DFT results

## In-Ga-Zn oxide (amorphous, 3:2:1 metal atomic ratio), O atom (bonded to 1 Ga and 2 Zn; 3.80 Å from the defect) at an O vacancy (charge 0; the missing O was bonded to 2 In and 1 Ga; nearest metals In at 1.7 Å, In at 1.9 Å, Ga at 2.6 Å, Ga at 3.1 Å and Ga at 3.4 Å)
r²SCAN results
remark: such values missed their lab check; a learned potential made the glass
electric quadrupole coupling constant C_Q of the O-17 nucleus: 5.51 MHz
η_Q: 0.70

## amorphous oxide of In and Zn in the atomic ratio 5:1, O atom (bonded to 3 In and 1 Zn at 1.95 to 2.47 Å), defect-free, melt-quenched sample 5
r²SCAN results
remark: such values missed their lab check; a learned potential made the glass; the sign means little, as η is near 1
electric quadrupole coupling constant C_Q of the O-17 nucleus: 2.10 MHz
η_Q: 0.92

## In-Ga-Zn oxide (amorphous, 3:1:2 metal atomic ratio), O atom (bonded to 1 In, 1 Ga and 1 Zn; to 2 In, 1 Ga and 1 Zn without the defect; 2.88 Å from the defect) at an O vacancy (charge 0; the missing O was bonded to 2 In, 1 Ga and 1 Zn; nearest metals In at 1.7 Å, Ga at 1.8 Å, In at 2.7 Å, Zn at 2.7 Å and Ga at 3.6 Å)
HSE06 on r²SCAN geometries results
remark: such values missed their lab check; a learned potential made the glass
electric quadrupole coupling constant C_Q of the O-17 nucleus: 3.15 MHz

## In-Ga-Zn oxide (amorphous, 1:1:4 metal atomic ratio), O atom (bonded to 2 Ga and 2 Zn; 3.69 Å from the defect) at an O vacancy (charge 0; the missing O was bonded to 4 Zn; nearest metals Zn at 1.6 Å, Zn at 1.7 Å, Zn at 1.8 Å, Zn at 1.8 Å and Ga at 3.5 Å)
r²SCAN results
remark: such values missed their lab check; a learned potential made the glass
electric quadrupole coupling constant C_Q of the O-17 nucleus: 1.76 MHz
η_Q: 0.55

## In-Ga-Zn oxide (amorphous, 1:4:1 metal atomic ratio), O atom (bonded to 1 In, 2 Ga and 1 Zn at 1.88 to 2.29 Å), defect-free, melt-quenched sample 5
HSE06 on r²SCAN geometries results
remark: such values missed their lab check; a learned potential made the glass
electric quadrupole coupling constant C_Q of the O-17 nucleus: -4.26 MHz

## amorphous Ga-Zn oxide (Ga:Zn = 1:2), O atom (bonded to 2 Ga and 2 Zn; 3.90 Å from the defect) at an O vacancy holding one H (charge +1; as H on metal; the missing O was bonded to 1 Ga and 2 Zn; nearest metals Ga at 1.8 Å, Zn at 1.9 Å, Zn at 2.6 Å, Zn at 3.4 Å and Ga at 3.4 Å)
LAK on r²SCAN geometries results
remark: such values missed their lab check; a learned potential made the glass
electric quadrupole coupling constant C_Q of the O-17 nucleus: -3.79 MHz

## In-Ga-Zn oxide (amorphous, 3:1:1 metal atomic ratio), O atom (bonded to 4 In; 2.41 Å from the defect) at an O vacancy with one H 3.4 Å away (charge -1; as H on metal; the missing O was bonded to 2 In, 1 Ga and 1 Zn; the metals nearest to the vacant site are In at 1.9 Å, In at 1.9 Å, In at 2.5 Å, Zn at 2.5 Å and Ga at 3.3 Å)
r²SCAN results
remark: such values missed their lab check; a learned potential made the glass; metals trap two of the electrons, and in HSE06 such forms are almost never as stable as charge +1
electric quadrupole coupling constant C_Q of the O-17 nucleus: 1.60 MHz
η_Q: 0.69

## amorphous oxide of In and Ga in the atomic ratio 1:5, O atom (bonded to 1 In and 2 Ga; 3.27 Å from the defect) at an O vacancy holding one H (charge -1; as H on metal; the missing O was bonded to 1 In and 2 Ga; nearest metals In at 1.8 Å, Ga at 2.0 Å, Ga at 2.2 Å, Ga at 3.3 Å and Ga at 3.5 Å)
LAK on r²SCAN geometries results
remark: such values missed their lab check; a learned potential made the glass; metals trap two of the electrons, and in HSE06 such forms are almost never as stable as charge +1
electric quadrupole coupling constant C_Q of the O-17 nucleus: -2.56 MHz

## non-crystalline In₂O₃, O atom (bonded to 4 In; 1.75 Å from the defect) at interstitial H (charge -1; as a hydroxyl; nearest metals In at 2.3 Å, In at 2.6 Å, In at 2.7 Å, In at 2.9 Å and In at 3.0 Å)
r²SCAN results
remark: such values missed their lab check; a learned potential made the glass; metals trap two of the electrons, and in HSE06 such forms are almost never as stable as charge +1; includes a lasting rearrangement of the glass
electric quadrupole coupling constant C_Q of the O-17 nucleus: -2.20 MHz
η_Q: 0.21

## amorphous InGaZnO4 (cooled at 3 K/ps), O atom (bonded to 1 In, 1 Ga and 2 Zn; 3.27 Å from the defect) at an O vacancy (charge 0; the missing O was bonded to 2 In and 1 Ga; nearest metals In at 1.4 Å, In at 2.3 Å, Ga at 2.4 Å, In at 3.1 Å and Zn at 3.2 Å)
LAK on r²SCAN geometries results
remark: such values missed their lab check; a learned potential made the glass
electric quadrupole coupling constant C_Q of the O-17 nucleus: 2.93 MHz

## amorphous oxide of Ga and Zn in the atomic ratio 1:1, O atom (bonded to 1 Ga and 3 Zn; 3.68 Å from the defect) at an O vacancy (charge +2; the missing O was bonded to 4 Zn; nearest metals Zn at 2.3 Å, Zn at 2.5 Å, Zn at 2.7 Å, Zn at 2.7 Å and Ga at 3.3 Å)
LAK on r²SCAN geometries results
remark: such values missed their lab check; a learned potential made the glass
electric quadrupole coupling constant C_Q of the O-17 nucleus: -4.05 MHz

## amorphous In-Ga-Zn oxide (In:Ga:Zn = 1:2:1), O atom (bonded to 1 In, 1 Ga and 1 Zn; 2.84 Å from the defect) at interstitial H (charge -1; as H on metal; nearest metals Ga at 1.7 Å, In at 2.1 Å, Zn at 3.5 Å, Ga at 3.6 Å and Ga at 3.8 Å)
LAK on r²SCAN geometries results
remark: such values missed their lab check; a learned potential made the glass; usually not the lowest form at this charge; includes a lasting rearrangement of the glass
electric quadrupole coupling constant C_Q of the O-17 nucleus: 4.00 MHz

## In-Ga-Zn oxide (amorphous, 10:1:1 metal atomic ratio), O atom (bonded to 2 In and 1 Ga; 3.41 Å from the defect) at an O vacancy holding one H (charge +1; as H on metal; the missing O was bonded to 4 In; nearest metals In at 2.0 Å, In at 2.5 Å, In at 2.6 Å, In at 3.4 Å and In at 4.2 Å)
HSE06 on r²SCAN geometries results
remark: such values missed their lab check; a learned potential made the glass
electric quadrupole coupling constant C_Q of the O-17 nucleus: 5.36 MHz

## In-Ga-Zn oxide (amorphous, 1:1:2 metal atomic ratio), O atom (bonded to 2 In and 1 Zn; 2.88 Å from the defect) at two interstitial H from a split H2 (charge 0; as one H on metal and a hydroxyl; the metals nearest to either H are Zn at 1.6 Å, Zn at 2.5 Å, In at 2.6 Å, In at 2.6 Å and In at 2.8 Å)
LAK on r²SCAN geometries results
remark: such values missed their lab check; a learned potential made the glass
electric quadrupole coupling constant C_Q of the O-17 nucleus: 5.75 MHz

## amorphous oxide of Ga and Zn in the atomic ratio 5:1, O atom (bonded to 2 Ga and 1 Zn; 2.66 Å from the defect) at an O vacancy holding one H (charge +1; as H on metal; the missing O was bonded to 3 Ga; nearest metals Ga at 1.9 Å, Ga at 2.0 Å, Ga at 2.3 Å, Ga at 3.4 Å and Ga at 3.4 Å)
r²SCAN results
remark: such values missed their lab check; a learned potential made the glass
electric quadrupole coupling constant C_Q of the O-17 nucleus: 5.73 MHz
η_Q: 0.45

## amorphous oxide of Ga and Zn in the atomic ratio 2:1, O atom (bonded to 3 Ga; to 2 Ga without the defect; 2.96 Å from the defect) at an O vacancy holding two H (charge +2; as one H on metal and a hydroxyl; the missing O was bonded to 2 Ga and 1 Zn; nearest metals Zn at 1.7 Å, Ga at 1.8 Å, Ga at 3.1 Å, Ga at 3.3 Å and Ga at 3.3 Å)
r²SCAN results
remark: such values missed their lab check; a learned potential made the glass; includes a lasting rearrangement of the glass
electric quadrupole coupling constant C_Q of the O-17 nucleus: 5.37 MHz
η_Q: 0.28